Simulation summary

AlN (P63mc), P on N's site at the threading screw (c-type) dislocation, Burgers vector [0001], line along [0001], lowest core structure found, one defect per 10.0 Å of line | r²SCAN | nearest-neighbor distance of P at the dislocation core, charge state 0: 2.42 angstrom | q_Löwdin(P) at the dislocation core, defect charge q = 0: -0.34 e | distance from the dislocation core center to the most stable site, q = 0: 1.7 angstrom | ΔV/V (Voronoi) of its most favorable site in the clean core (q = 0): 24.5 %